First-principles data

Formula, Symmetry, System, Theory, Remark, Result
baddeleyite (ZrO2), -, "Hf substituting for Zr next to Al substituting for Zr, charge state 0, total spin 1/2, approximate point group C1", HSE06, "a lower, rearranged state exists", spin population summed over all Al atoms -0.01 electrons; spin population summed over all Hf atoms 0.00 electrons; spin population summed over all O atoms 1.03 electrons; spin population summed over all Zr atoms -0.03 electrons
wurtzite AlN, P63mc, "Mg on Al's site next to O on N's site, charge +1, spin 1/2, about Cs symmetry", HSE06, -, spin population summed over all Al atoms -0.01 electrons; spin population summed over all Mg atoms 0.03 electrons; spin population summed over all N atoms 0.98 electrons; spin population summed over all O atoms 0.00 electrons
MgO, -, "Ti substituting for Mg next to Al substituting for Mg, charge +1, S = 1, approximately C2v symmetry", DD-PBE0 on HSE06 geometries, -, spin population summed over all Al atoms 0.00 electrons; spin population summed over all Mg atoms 0.06 electrons; spin population summed over all O atoms 0.25 electrons; spin population summed over all Ti atoms 1.69 electrons
α-quartz GeO2, P3121, "Al on Ge's site next to N on O's site, charge 0, spin 1, about C1 symmetry", PBEsol on HSE06 geometries, -, spin population summed over all Al atoms 0.00 electrons; spin population summed over all Ge atoms 0.01 electrons; spin population summed over all N atoms 1.70 electrons; spin population summed over all O atoms 0.29 electrons
alpha-Al2O3, R-3c, "interstitial Ni, charge -1, spin 1/2, about C1 symmetry", HSE06, this charge is never the stable one, spin population summed over all Al atoms 0.29 electrons; spin population summed over all Ni atoms 0.22 electrons; spin population summed over all O atoms 0.50 electrons
bixbyite In2O3, -, "Ga substituting for In next to Al substituting for In, +1 charge state, spin-1/2, at In sites with 6 and 6 O neighbors at average distances of 2.18 and 2.19 Å respectively, near-C1 symmetry", r2SCAN on HSE06 geometries, -, spin population summed over all Al atoms -0.01 electrons; spin population summed over all Ga atoms -0.01 electrons; spin population summed over all In atoms -0.02 electrons; spin population summed over all O atoms 1.03 electrons
low quartz (SiO2), -, "Ga substituting for Si next to Al substituting for Si, charge state -1, total spin 1/2, approximate point group C1", HSE06, -, spin population summed over all Al atoms -0.01 electrons; spin population summed over all Ga atoms -0.01 electrons; spin population summed over all O atoms 1.01 electrons; spin population summed over all Si atoms 0.00 electrons